First-principles data

Crystal & Symmetry & Functional & Remark & Energy per atom referenced to the P4/mmm-ordered phase with 33% unlike pairs [meV per atom] \\
\hline
FeCoAl2 & I41/amd & BEEF-vdW & doubtful: it includes the strain energy of another functional's geometry & -2.419 \\